Simulation summary

formula  symmetry  functional  remark  energy of formation [eV/atom]
WMoRu  P4/nmm, #129  r2SCAN+SOC  doubtful: it includes the strain energy of another functional's geometry  0.1
Ti3WAl2  P-3m1  MS-PBEl  -  -0.3